Zr2O (space group P-3m1, no. 164) was studied in PBEsol, where its bulk modulus equals 174 GPa.
Ti2CaSrN4 (space group P4mm, no. 99) was studied in r²SCAN-L, where its volume equals 14 Å³ per atom.
Within MACE-MPA-0 (machine-learned potential), lanthanum tantalate (space group I41/amd, no. 141) is found to have a shear modulus (Hill average) of 35.65 GPa, a Young's modulus (Hill average) of 96.66 GPa, an elastic constant C11 of 190.5 GPa, an elastic constant C12 of 51.54 GPa, an elastic constant C13 of 74.99 GPa and an elastic constant C33 of 229.0 GPa.
PbZrO3 (space group P21/m) was studied in PBEsol, where its elastic Debye temperature equals 328.2 K.